DFT results

According to PBEsol on HSE06 geometries, a substitutional aluminum atom neighboring a substitutional sulfur atom in diamond cubic Si (Fd-3m) (charge 0, spin 1/2, about Cs symmetry, nucleus: Si with 3 Si at 2.32 Å, with the most spin) (remark: the isotropic part lacks core polarization) has an isotropic ²⁹Si hyperfine coupling a of -77.2 MHz and an axial ²⁹Si hyperfine coupling b (A∥ = a + 2b) of -28.2 MHz.